Computed values

H2O* + O* → 2 OH* over the (211) face of Ir at an initial O coverage of 9.1 nm⁻², surface cell area 1.09 nm²
functional: optB88-vdW//rev-vdW-DF2
remark: not checked against measurements; the layer rearranges into a higher form than its reference, and a lower one may exist; the layer has a lower arrangement that the search missed; the search may have missed a lower arrangement of the layer
reaction energy (each species adsorbed separately): 0.05 eV